Calculated properties

When the gas-phase reaction Se(OiPr)2 → SeH(OiPr) + Me2CO is calculated with r2SCAN-D4//PBE0-D3(BJ) (remark: not checked against measurements), the ΔrH(298 K) is 8.4 kJ mol⁻¹.

We ran ωB97M-V//PBE0-D3(BJ) on the gas-phase reaction TiBr3 → TiBr2 + Br (remark: not checked against measurements; unsure, as CCSD(T) disagrees) and found that its heat of reaction, ΔH, at 298 K is 342.2 kJ mol⁻¹.

We ran RPBE//PBE0-D3(BJ) on the gas-phase reaction Ir(acac)(CO)2 → Ir(acac)(CO) + CO (acac: acetylacetonate) (remark: not checked against measurements) and found that its heat of reaction, ΔH, at 298 K is 268.1 kJ mol⁻¹.

We ran ωB97M-V//ωB97X-D3(BJ) on IrH(CO)4 + SiH2 → Ir(SiH3)(CO)4 (insertion, gas phase) (remark: this method missed its lab check on transition metals' reaction enthalpies) and found that its reaction enthalpy ΔHr (298 K) is -257.9 kJ mol⁻¹, its reaction free energy ΔG at 100 °C and 1 bar is -199.7 kJ mol⁻¹, its reaction free energy ΔG at 200 °C and 1 bar is -183.3 kJ mol⁻¹, its reaction free energy ΔG at 300 °C and 1 bar is -167.0 kJ mol⁻¹ and its reaction free energy ΔG at 400 °C and 1 bar is -150.7 kJ mol⁻¹.

We ran CCSD(T)//PBE0-D3(BJ) on the gas-phase reaction AlH(CH3)2 → Al(CH3)2 + H (remark: not checked against measurements) and found that its heat of reaction, ΔH, at 298 K is 357.3 kJ mol⁻¹.

When the gas-phase reaction InEt2(hmds) + NH3 → InEt(NH2)(hmds) + C2H6 (hmds: bis(trimethylsilyl)amido) is calculated with PBE0-D3(BJ) (remark: not checked against measurements), the ΔrH(298 K) is -34.6 kJ mol⁻¹ and the ΔS of reaction at T = 298 K and p = 1 bar is 7 J/(mol K).

We ran CCSD(T)//PBE0-D3(BJ) on the gas-phase reaction SiH2Br2 → SiH2Br + Br (remark: not checked against measurements) and found that its heat of reaction, ΔH, at 298 K is 382.7 kJ mol⁻¹.

We ran ωB97M-V//PBE0-D3(BJ) on the gas-phase reaction Ga(vinyl)3 → GaH(vinyl)2 + C2H2 (remark: not checked against measurements) and found that its ΔrH(298 K) is 167.7 kJ mol⁻¹, its ΔrG (298 K, 1 bar) is 125 kJ mol⁻¹, its ΔrG (500 K, 1 bar) is 94 kJ mol⁻¹ and its ΔrG (700 K, 1 bar) is 63 kJ mol⁻¹.

When the gas-phase reaction Nb(OEt)5 → NbH(OEt)4 + MeCHO is calculated with r2SCAN-D4//PBE0-D3(BJ) (remark: not checked against measurements), the ΔrH(298 K) is 191.3 kJ mol⁻¹.

When the gas-phase reaction Ga(NEt2)3 + HF → GaF(NEt2)2 + HNEt2 is calculated with CCSD(T)//PBE0-D3(BJ) (remark: not checked against measurements), the ΔrH(298 K) is -57.4 kJ mol⁻¹.

We ran ωB97M(2)//PBE0-D3(BJ) on the gas-phase reaction B(OiPr)3 + H2O → B(OH)(OiPr)2 + iPrOH (remark: not checked against measurements) and found that its ΔrH(298 K) is 8.6 kJ mol⁻¹.

When the gas-phase reaction SiH3N(C(CH3)(NCH3))(CH3) → SiHN(C(CH3)(NCH3))(CH3) + H2 is calculated with r2SCAN-D4//PBE0-D3(BJ) (remark: not checked against measurements), the heat of reaction, ΔH, at 298 K is 116.9 kJ mol⁻¹.

We ran CCSD(T)//PBE0-D3(BJ) on the gas-phase reaction Ti(OMe)4 + H2O → Ti(OH)(OMe)3 + MeOH (remark: not checked against measurements) and found that its ΔrH(298 K) is 13.1 kJ mol⁻¹.

When the gas-phase reaction cyclo[CH2CH2CH2CH2CH2CH2] → cyclo[CH2CH2CH2CH2CHCH] + H2 is calculated with ωB97M(2)//PBE0-D3(BJ) (remark: not checked against measurements), the heat of reaction, ΔH, at 298 K is 124.4 kJ mol⁻¹.

We ran r2SCAN-D4//ωB97X-D3(BJ) on the gas-phase ligand-exchange reaction MoO2Cl2 + BH3 → MoH(O)2Cl + BH2Cl (remark: not checked against measurements) and found that its reaction enthalpy ΔHr (298 K) is 36.9 kJ mol⁻¹.

We ran CCSD(T)//PBE0-D3(BJ) on the gas-phase reaction SiI3OCH3 → SiHI3 + HCHO (remark: not checked against measurements) and found that its heat of reaction, ΔH, at 298 K is 192.2 kJ mol⁻¹.

We ran optB88-vdW//PBE0-D3(BJ) on the gas-phase reaction Al(CH3CH(CH3)O)(C2H5)2 → AlH(CH3CH(CH3)O)(C2H5) + C2H4 (remark: the same calculation in ωB97M-V missed its lab check) and found that its heat of reaction, ΔH, at 298 K is 110.3 kJ mol⁻¹.

When the gas-phase insertion MoO2Cl2 + SiF2 → MoO2(SiClF2)Cl is calculated with PBE0-D3(BJ)//ωB97X-D3(BJ) (remark: the same calculation in ωB97M-V missed its lab check on transition metals' reaction enthalpies; a species has a lower, rearranged form), the reaction enthalpy ΔHr (298 K) is -117.3 kJ mol⁻¹.

We ran ωB97M-V//PBE0-D3(BJ) on the gas-phase reaction Mo(OEt)6 + NH3 → Mo(NH2)(OEt)5 + EtOH (remark: not checked against measurements) and found that its ΔrH(298 K) is 49.5 kJ mol⁻¹, its ΔrG (298 K, 1 bar) is 38 kJ mol⁻¹, its ΔrG (500 K, 1 bar) is 29 kJ mol⁻¹ and its ΔrG (700 K, 1 bar) is 20 kJ mol⁻¹.

When the gas-phase reaction Al(N(CH3)2)2F → AlH(N(CH3)2)F + CH3NCH2 is calculated with optB88-vdW//PBE0-D3(BJ) (remark: not checked against measurements), the heat of reaction, ΔH, at 298 K is 150.8 kJ mol⁻¹.

We ran PBE0-D3(BJ) on the gas-phase reaction SnH3(SiH3) → SnH2 + SiH4 (remark: not checked against measurements) and found that its ΔrH(298 K) is 111.8 kJ mol⁻¹ and its ΔS of reaction at T = 298 K and p = 1 bar is 129 J/(mol K).

When the gas-phase reaction Hacac → CH3C(O)CHC(CH2)OH + H (Hacac: acetylacetone (enol)) is calculated with ωB97M-V//PBE0-D3(BJ) (remark: not checked against measurements), the heat of reaction, ΔH, at 298 K is 383.2 kJ mol⁻¹.

When the gas-phase reaction MoO2Cl → MoO2 + Cl is calculated with ωB97M-V//PBE0-D3(BJ), the heat of reaction, ΔH, at 298 K is 442.1 kJ mol⁻¹.

We ran optB88-vdW//PBE0-D3(BJ) on the gas-phase reaction Al(CH3CH(CH2)CH3)2(MeCp) → Al(MeCp) + CH3CH(CH3)CH2CH2CH(CH3)CH3 (remark: not checked against measurements) and found that its heat of reaction, ΔH, at 298 K is 30.0 kJ mol⁻¹.

When the gas-phase reaction YMe3 + NH3 → YMe2(NH2) + CH4 is calculated with ωB97M(2)//PBE0-D3(BJ) (remark: not checked against measurements), the ΔrH(298 K) is -128.8 kJ mol⁻¹.

We ran ωB97M(2)//PBE0-D3(BJ) on the gas-phase reaction Ge(OEt)4 + NH3 → Ge(NH2)(OEt)3 + EtOH (remark: not checked against measurements) and found that its ΔrH(298 K) is 29.1 kJ mol⁻¹.

We ran PBE0-D3(BJ)//ωB97X-D3(BJ) on the gas-phase reaction Hf(CH3O)(MeCp)2(CH3) + Si(NH2)4 → Hf(NHSi(NH2)3)(CH3O)(MeCp)(CH3) + MeCpH (second reactant: a molecular model of an amino group; surface modeled: silicon nitride; MeCpH: 1-methylcyclopentadiene) (remark: not checked against measurements; the new group bends back onto the metal, which a surface may not allow) and found that its reaction enthalpy ΔHr (298 K) is 33.4 kJ mol⁻¹.

When the gas-phase reaction Al(CH3CH(CH3)O)(C2H5)2 → Al(CH3CH(CH3)O)(C2H5)(CH2) + CH3 is calculated with r2SCAN+rVV10//PBE0-D3(BJ) (remark: not checked against measurements), the heat of reaction, ΔH, at 298 K is 312.4 kJ mol⁻¹.

When the gas-phase reaction SnMe(NMe2)3 + HF → SnF(NMe2)3 + CH4 is calculated with r2SCAN-D4//PBE0-D3(BJ) (remark: not checked against measurements), the ΔrH(298 K) is -95.1 kJ mol⁻¹.

When the gas-phase reaction CH3C(CH3)NH → CH3C(CH3)N + H is calculated with RPBE//PBE0-D3(BJ) (remark: not checked against measurements), the heat of reaction, ΔH, at 298 K is 351.5 kJ mol⁻¹.

When the addition reaction WOF4 + HI → W(OH)F4I in the gas phase is calculated with r2SCAN-D4//ωB97X-D3(BJ) (remark: not checked against measurements), the reaction enthalpy ΔHr (298 K) is 2.8 kJ mol⁻¹.

When the gas-phase reaction W(NtBu)2(NMe2)2 → W(NtBu)2H(NMe2) + MeN=CH2 is calculated with ωB97M-V//PBE0-D3(BJ) (remark: not checked against measurements), the ΔrH(298 K) is 151.6 kJ mol⁻¹, the ΔrG (298 K, 1 bar) is 100 kJ mol⁻¹, the ΔrG (500 K, 1 bar) is 63 kJ mol⁻¹ and the ΔrG (700 K, 1 bar) is 26 kJ mol⁻¹.